Simulation summary

| Formula | Symmetry | System | Theory | Remark | E_vac − E_CBM [eV] |
|---|---|---|---|---|---|
| KScSe2 (11-20) | R-3m | 9.9 Å thin film | hybrid DFT (HSE06) | - | 2.54 |
| HBiSe2O6 | Cmc21 | sheet, 2 layers | r2SCAN+D3(BJ) | doubtful | 2.40 |
| STeW | R3m | ultrathin sheet, 2-layer-thick film | DFT-LDA | doubtful | 3.33 |
| In2SSe2 | C2/m | ultrathin sheet, 2-layer-thick film | r2SCAN+rVV10 | - | 4.62 |
| ClHORb2 (100) | P2_1/m | 12.5 Å thin film | DFT (r2SCAN) | - | 0.55 |
| NiRuSb2Ti2 (110) | I-42d | 6.3 Å thin film | TASK | - | 3.61 |
| Ga2SSe | P-3m1 | ultrathin sheet, 2-layer-thick film | rev-vdW-DF2 | - | 4.38 |
| AlGa3InSb5 (010) | Cm | 8.8 Å thin film | HISS+SOC | - | 3.81 |
| Al2O7Si2 | - | slab model of the (010) surface, ~12 Å thick, indexed on the ordered crystal's axes, outermost Al replaced by Ga | DFT (r2SCAN) | - | 3.04 |
| Hg2S4Si (101) | I-42m | 15.1 Å thin film | DFT-LDA | - | 5.02 |
| SnTe4Y2 (001) | C2/m | 20.3 Å thin film | rev-vdW-DF2 | - | 4.58 |
| Al2Mg2S2Se3 | - | neutral V_Se center (6-fold site) in a sheet, 36-atom simulation cell | GAM | - | 3.02 |